formula, system, theory, remark, "change in ionization potential relative to the bare film (from the bulk VBM, averaged over both surfaces) [eV]"
a free-standing (111) film of 4 cation layers cut from polar orthorhombic (Pca21) HfO2, "polar axis c, with 4 H2O taken up on each face and 1 × (H⁺ taken off on the positive face and H⁺ added on the negative face) per 45 Å² cell", one-shot HSE06 on r²SCAN+rVV10 orbitals and geometries, not checked against measurements; some molecules are loosely bound and turn easily; sensitive to the arrangement of H, -1.64
"substrate-free Hf0.5Zr0.5O2 film with a thickness of 8 cation layers, cut parallel to the (101) plane of the polar Pca21 crystal", "c-axis polarization, plane-by-plane Hf/Zr alternation, 1 extra Cl⁻ on the + surface and as many extra H⁺ on the − surface per 37 Å² cell", one-shot HSE06 on r²SCAN+rVV10 orbitals and geometries, not checked against measurements; sensitive to the arrangement of H, 0.10
"freestanding ZrO2 membrane with (010) faces and 6 cation layers, derived from the monoclinic P21/c polymorph", "1 HF(ads) per side per cell, cell area 27 Å²", one-shot HSE06 on r²SCAN+rVV10 orbitals and geometries, not checked against measurements; sensitive to the arrangement of H, -0.24
a free-standing (112) film of 6 cation layers cut from anatase (I41/amd) TiO2, with 1 HF taken up on each face per 29 Å² cell, one-shot HSE06 on r²SCAN+rVV10 orbitals and geometries, not checked against measurements; sensitive to the arrangement of H, 0.11